DFT results

## hexagonal LiBH₄ (space group P6₃mc)
r2SCAN+rVV10 results
volume: 8.7 Å³/atom